DFT results

formula & space group & method & result \\
\hline
Pu$_3$CaBr$_8$ & #166 & r2SCAN+rVV10 & Pu-projected spin moment magnitude from a calculation with spin-orbit coupling 5.28 Bohr magnetons; total spin magnetic moment with spin-orbit coupling 17.59 μB per formula unit \\
CoNiSe$_4$ & #10 & r2SCAN+rVV10 & reflectance at 450 nm 52 %; reflectance at 550 nm 56 %; reflectance at 633 nm 55 %; reflectance at 650 nm 55 % \\